Calculated properties

With r2SCAN+rVV10, we obtain for La3Y2ScTe6 [C2/m] (remark: metallic, and in good metals electrons carry most of the heat) a Pugh's ratio B/G of 2.55, a speed of longitudinal sound waves of 3.93 km/s, a transverse wave speed cT of 1.99 km/s, an average elastic wave velocity vm of 2.23 km/s, a ΘD of 213 K and a theoretical minimum κL of 0.45 W/m·K.

With r2SCAN, we obtain for NbMnFeAl [F-43m] (remark: metallic, and in good metals electrons carry most of the heat) a Pugh's ratio B/G of 2.15, a speed of longitudinal sound waves of 5.94 km/s, a transverse wave speed cT of 3.18 km/s, an average elastic wave velocity vm of 3.55 km/s, a ΘD of 434 K and a theoretical minimum κL of 1.2 W/m·K.

Calculations on La2Pd4Zn3 [Cmce] with r2SCAN (remark: metallic, and in good metals electrons carry most of the heat) yield a Pugh's ratio B/G of 3.30, a speed of longitudinal sound waves of 3.98 km/s, a transverse wave speed cT of 1.85 km/s, an average elastic wave velocity vm of 2.08 km/s, a ΘD of 233 K and a theoretical minimum κL of 0.60 W/m·K.

Calculations on Ba3Fe2ZrO9 [P-3m1] with r2SCAN+U (remark: metallic, and in good metals electrons carry most of the heat) yield a Pugh's ratio B/G of 1.66, a speed of longitudinal sound waves of 6.50 km/s, a transverse wave speed cT of 3.76 km/s, an average elastic wave velocity vm of 4.17 km/s, a ΘD of 526 K and a theoretical minimum κL of 1.4 W/m·K.

With r2SCAN, we obtain for Ti2Pd4Zn3 [C2/m] (remark: metallic, and in good metals electrons carry most of the heat) a Pugh's ratio B/G of 3.14, a speed of longitudinal sound waves of 5.00 km/s, a transverse wave speed cT of 2.37 km/s, an average elastic wave velocity vm of 2.66 km/s, a ΘD of 325 K and a theoretical minimum κL of 0.91 W/m·K.

Calculations on Mg4Cu2In5 [P2/m] with r2SCAN (remark: metallic, and in good metals electrons carry most of the heat) yield a Pugh's ratio B/G of 2.58, a speed of longitudinal sound waves of 3.75 km/s, a transverse wave speed cT of 1.90 km/s, an average elastic wave velocity vm of 2.13 km/s, a ΘD of 231 K and a theoretical minimum κL of 0.56 W/m·K.

Calculations on Ni2Pd4As3 [Amm2] with r2SCAN (remark: metallic, and in good metals electrons carry most of the heat) yield a Pugh's ratio B/G of 7.00, a speed of longitudinal sound waves of 4.34 km/s, a transverse wave speed cT of 1.50 km/s, an average elastic wave velocity vm of 1.71 km/s, a ΘD of 209 K and a theoretical minimum κL of 0.69 W/m·K.

With r2SCAN, we obtain for Mn2Hf3S8 [C2/m] a Pugh's ratio B/G of 2.09, a speed of longitudinal sound waves of 4.31 km/s, a transverse wave speed cT of 2.33 km/s, an average elastic wave velocity vm of 2.60 km/s, a ΘD of 279 K and a theoretical minimum κL of 0.65 W/m·K.

Calculations on ScAg3Al2 [P63/mmc] with r2SCAN (remark: metallic, and in good metals electrons carry most of the heat) yield a Pugh's ratio B/G of 2.51, a speed of longitudinal sound waves of 4.73 km/s, a transverse wave speed cT of 2.41 km/s, an average elastic wave velocity vm of 2.70 km/s, a ΘD of 310 K and a theoretical minimum κL of 0.79 W/m·K.

Calculations on RbMnCl3 [Pm-3m] with r2SCAN+U yield a Pugh's ratio B/G of 1.83, a speed of longitudinal sound waves of 4.39 km/s, a transverse wave speed cT of 2.47 km/s, an average elastic wave velocity vm of 2.75 km/s, a ΘD of 276 K and a theoretical minimum κL of 0.59 W/m·K.

Calculations on RbMnBr3 (rubidium manganese bromide) [P63cm] with r2SCAN+U+rVV10 yield a Pugh's ratio B/G of 2.89, a speed of longitudinal sound waves of 2.60 km/s, a transverse wave speed cT of 1.26 km/s, an average elastic wave velocity vm of 1.42 km/s, a ΘD of 135 K and a theoretical minimum κL of 0.29 W/m·K.

Calculations on NiMn2Ti3(PO4)6 [R3] with r2SCAN+U yield a Pugh's ratio B/G of 2.19, a speed of longitudinal sound waves of 8.01 km/s, a transverse wave speed cT of 4.26 km/s, an average elastic wave velocity vm of 4.76 km/s, a ΘD of 614 K and a theoretical minimum κL of 1.7 W/m·K.

With r2SCAN+rVV10, we obtain for Rb2SnAs2 [Ibam] a Pugh's ratio B/G of 2.95, a speed of longitudinal sound waves of 2.75 km/s, a transverse wave speed cT of 1.33 km/s, an average elastic wave velocity vm of 1.49 km/s, a ΘD of 135 K and a theoretical minimum κL of 0.28 W/m·K.

With r2SCAN, we obtain for La4ScMg [P4/mmm] (remark: metallic, and in good metals electrons carry most of the heat) a Pugh's ratio B/G of 1.49, a speed of longitudinal sound waves of 3.19 km/s, a transverse wave speed cT of 1.90 km/s, an average elastic wave velocity vm of 2.10 km/s, a ΘD of 194 K and a theoretical minimum κL of 0.37 W/m·K.

With r2SCAN, we obtain for BaHfV2O8 [P-3m1] a Pugh's ratio B/G of 2.29, a speed of longitudinal sound waves of 4.98 km/s, a transverse wave speed cT of 2.62 km/s, an average elastic wave velocity vm of 2.93 km/s, a ΘD of 342 K and a theoretical minimum κL of 0.87 W/m·K.

With r2SCAN, we obtain for Ti4AlSi7 [I-4m2] (remark: metallic, and in good metals electrons carry most of the heat) a Pugh's ratio B/G of 1.18, a speed of longitudinal sound waves of 8.52 km/s, a transverse wave speed cT of 5.38 km/s, an average elastic wave velocity vm of 5.92 km/s, a ΘD of 725 K and a theoretical minimum κL of 1.8 W/m·K.

With r2SCAN, we obtain for Rb2Sn(IO3)6 [R-3] a Pugh's ratio B/G of 1.27, a speed of longitudinal sound waves of 3.34 km/s, a transverse wave speed cT of 2.07 km/s, an average elastic wave velocity vm of 2.29 km/s, a ΘD of 268 K and a theoretical minimum κL of 0.65 W/m·K.

Calculations on Mg2Ag4Au3 [C2/m] with r2SCAN (remark: metallic, and in good metals electrons carry most of the heat) yield a Pugh's ratio B/G of 3.20, a speed of longitudinal sound waves of 3.63 km/s, a transverse wave speed cT of 1.71 km/s, an average elastic wave velocity vm of 1.92 km/s, a ΘD of 221 K and a theoretical minimum κL of 0.58 W/m·K.

Calculations on BaZn3Ge2 [C2/m] with r2SCAN (remark: metallic, and in good metals electrons carry most of the heat) yield a Pugh's ratio B/G of 2.36, a speed of longitudinal sound waves of 3.74 km/s, a transverse wave speed cT of 1.94 km/s, an average elastic wave velocity vm of 2.18 km/s, a ΘD of 235 K and a theoretical minimum κL of 0.56 W/m·K.

With r2SCAN+rVV10, we obtain for Ca2SnS4 [Cmmm] a Pugh's ratio B/G of 1.55, a speed of longitudinal sound waves of 5.34 km/s, a transverse wave speed cT of 3.14 km/s, an average elastic wave velocity vm of 3.49 km/s, a ΘD of 355 K and a theoretical minimum κL of 0.76 W/m·K.

With r2SCAN, we obtain for SrY2RhO6 [P21/c] a Pugh's ratio B/G of 2.15, a speed of longitudinal sound waves of 5.89 km/s, a transverse wave speed cT of 3.16 km/s, an average elastic wave velocity vm of 3.53 km/s, a ΘD of 439 K and a theoretical minimum κL of 1.2 W/m·K.

Calculations on CaBiF6 [R-3] with r2SCAN yield a Pugh's ratio B/G of 0.69, a speed of longitudinal sound waves of 2.15 km/s, a transverse wave speed cT of 1.51 km/s, an average elastic wave velocity vm of 1.64 km/s, a ΘD of 188 K and a theoretical minimum κL of 0.42 W/m·K.

With r2SCAN, we obtain for CaRh6Ge3Sb [P-6m2] (remark: metallic, and in good metals electrons carry most of the heat) a Pugh's ratio B/G of 2.52, a speed of longitudinal sound waves of 5.37 km/s, a transverse wave speed cT of 2.73 km/s, an average elastic wave velocity vm of 3.06 km/s, a ΘD of 361 K and a theoretical minimum κL of 0.94 W/m·K.

With r2SCAN, we obtain for SrCrTeO6 [P312] a Pugh's ratio B/G of 2.23, a speed of longitudinal sound waves of 5.82 km/s, a transverse wave speed cT of 3.09 km/s, an average elastic wave velocity vm of 3.45 km/s, a ΘD of 430 K and a theoretical minimum κL of 1.2 W/m·K.

Calculations on Sc4Ag2AuIn [R-3m] with r2SCAN (remark: metallic, and in good metals electrons carry most of the heat) yield a Pugh's ratio B/G of 2.65, a speed of longitudinal sound waves of 4.37 km/s, a transverse wave speed cT of 2.19 km/s, an average elastic wave velocity vm of 2.46 km/s, a ΘD of 268 K and a theoretical minimum κL of 0.65 W/m·K.

Calculations on SrMg5Ag2 [Immm] with r2SCAN (remark: metallic, and in good metals electrons carry most of the heat) yield a Pugh's ratio B/G of 2.27, a speed of longitudinal sound waves of 4.20 km/s, a transverse wave speed cT of 2.21 km/s, an average elastic wave velocity vm of 2.47 km/s, a ΘD of 253 K and a theoretical minimum κL of 0.57 W/m·K.

Calculations on C15H16N2 [P-1] with r2SCAN+rVV10 yield a Pugh's ratio B/G of 2.33, a speed of longitudinal sound waves of 3.80 km/s, a transverse wave speed cT of 1.98 km/s, an average elastic wave velocity vm of 2.22 km/s, a ΘD of 320 K and a theoretical minimum κL of 1.0 W/m·K.

With r2SCAN, we obtain for CuInF6 [R-3] a Pugh's ratio B/G of 1.15, a speed of longitudinal sound waves of 4.12 km/s, a transverse wave speed cT of 2.62 km/s, an average elastic wave velocity vm of 2.88 km/s, a ΘD of 369 K and a theoretical minimum κL of 0.97 W/m·K.

Calculations on CaYSc2Se4 [P2/m] with r2SCAN (remark: metallic, and in good metals electrons carry most of the heat) yield a Pugh's ratio B/G of 1.73, a speed of longitudinal sound waves of 5.24 km/s, a transverse wave speed cT of 2.99 km/s, an average elastic wave velocity vm of 3.32 km/s, a ΘD of 351 K and a theoretical minimum κL of 0.79 W/m·K.

With r2SCAN, we obtain for PrPdSb [P63/mmc] (remark: metallic, and in good metals electrons carry most of the heat) a Pugh's ratio B/G of 2.50, a speed of longitudinal sound waves of 4.07 km/s, a transverse wave speed cT of 2.08 km/s, an average elastic wave velocity vm of 2.33 km/s, a ΘD of 237 K and a theoretical minimum κL of 0.54 W/m·K.

Calculations on La2AuIn2 [C2/m] with r2SCAN (remark: metallic, and in good metals electrons carry most of the heat) yield a Pugh's ratio B/G of 2.31, a speed of longitudinal sound waves of 3.41 km/s, a transverse wave speed cT of 1.79 km/s, an average elastic wave velocity vm of 2.00 km/s, a ΘD of 195 K and a theoretical minimum κL of 0.42 W/m·K.

Calculations on Fe4RhAl5 [Pmmm] with r2SCAN (remark: metallic, and in good metals electrons carry most of the heat) yield a Pugh's ratio B/G of 1.64, a speed of longitudinal sound waves of 6.58 km/s, a transverse wave speed cT of 3.82 km/s, an average elastic wave velocity vm of 4.24 km/s, a ΘD of 541 K and a theoretical minimum κL of 1.5 W/m·K.